DFT results

Compound; Space group; System; Method; Remark; Result
intermetallic LaMnAl3; R-3m; -; SCAN+rVV10; -; density of states within about 0.4 eV of the Fermi level 0.340 states/eV per atom
Cr4VTe8 (chromium vanadium telluride); P-3m1; -; r²SCAN; -; "density of states within about 0.4 eV of the Fermi level 0.412 states/eV per atom; spin polarisation near the Fermi level 63.91 %; largest spin moment on one atom 3.209 μB"
IrSn2; Fm-3m; Nb substituting for Sn, 1 in 16; BEEF-vdW; -; density of states within about 0.4 eV of the Fermi level 0.413 states/eV per atom
Ta8Co; I4/mmm; -; r²SCAN; -; density of states within about 0.4 eV of the Fermi level 0.946 states/eV per atom
intermetallic HfFeCoGa; F-43m; Sn replacing Ga, 1 in every 8 substituted; HSE; -; density of states within about 0.4 eV of the Fermi level 0.529 states/eV per atom
NbV2W3Mo6; Cmmm; -; MS-PBEl; -; density of states within about 0.4 eV of the Fermi level 0.541 states/eV per atom
Heusler TiCu2Al; -; -; r2SCAN+D3(BJ); -; density of states within about 0.4 eV of the Fermi level 0.398 states/eV per atom
Hf5Si3 (hafnium silicide); P63/mcm; Zr replacing Hf (15-fold site), Zr doping level: 10%; GGA-PBEsol; -; density of states within about 0.4 eV of the Fermi level 0.483 states/eV per atom
ScZrFeGe2; C2/m; -; r2SCAN+rVV10; -; density of states within about 0.4 eV of the Fermi level 0.657 states/eV per atom
La4RhO7 (lanthanum rhodium oxide); C2/m; neutral La self-interstitial, simulation box of 36 atoms; GGA-PBEsol; -; density of states within about 0.4 eV of the Fermi level 0.005 states/eV per atom
intermetallic Ca2Ni3CuGa4; P-4m2; neutral Ni-on-Ga antisite defect (site 3 of 3), simulation box of 30 atoms; HSE; -; density of states within about 0.4 eV of the Fermi level 0.383 states/eV per atom
Zr3Ti3Ge2P; P-62m; -; mBEEF; -; density of states within about 0.4 eV of the Fermi level 0.460 states/eV per atom
intermetallic Ti5Rh3; P63/mcm; -; r²SCAN; -; density of states within about 0.4 eV of the Fermi level 1.085 states/eV per atom
Sc3Ge2; R-3; neutral Sc interstitial, 30-atom cell; HSE; -; density of states within about 0.4 eV of the Fermi level 0.555 states/eV per atom
Y2Pd5Si2 (yttrium palladium silicide); P4/mmm; Ge replacing Si, 1 in every 8 substituted; GGA-PBEsol; -; density of states within about 0.4 eV of the Fermi level 0.349 states/eV per atom
BaSr3Ag4As2Sb2; Cm; -; r²SCAN; -; "density of states within about 0.4 eV of the Fermi level 0.048 states/eV per atom; energy of mixing from Ba2Ag2AsSb and Sr2Ag2AsSb in the P-6m2 structure 3.798 meV/atom"
intermetallic ScPdNiGa; F-43m; neutral Ni-on-Pd antisite defect, simulation box of 32 atoms; GGA-PBEsol; -; density of states within about 0.4 eV of the Fermi level 0.602 states/eV per atom
VMoNbS6; -; neutral S vacancy (next to 1 Nb and 2 V) in a sheet, 27-atom cell; GGA-PBEsol; doubtful: the moment doesn't fit the electron count, so bands are partly filled on this k-mesh; "density of states within about 0.4 eV of the Fermi level 0.387 states/eV per atom; spin polarisation near the Fermi level -1.72 %; net spin moment of the cell 1.462 μB; largest spin moment on one atom 0.299 μB"
intermetallic CaPd2In7; I4/mmm; neutral vacant In site (10-fold site), simulation box of 30 atoms; vdW-DF-cx; -; density of states within about 0.4 eV of the Fermi level 0.434 states/eV per atom
LaZrSi (lanthanum zirconium silicide); P4/nmm; -; WC; -; density of states within about 0.4 eV of the Fermi level 1.217 states/eV per atom
intermetallic TiWPt2Al4; Pmm2; neutral Pt-on-Al antisite defect (site 4 of 4), simulation box of 32 atoms; HSE03; -; density of states within about 0.4 eV of the Fermi level 0.492 states/eV per atom
Hf4Zr3C3N4; Cm; P replacing C (site 2 of 3), 1 in every 9 substituted; HSE; -; density of states within about 0.4 eV of the Fermi level 0.211 states/eV per atom
intermetallic Ba4SrCa2; R-3m; Ta replacing Ca, Ta doping level: 12.5%; r²SCAN; -; density of states within about 0.4 eV of the Fermi level 1.363 states/eV per atom
Sn6Te4Se; C2; -; GGA-PBEsol; -; density of states within about 0.4 eV of the Fermi level 0.382 states/eV per atom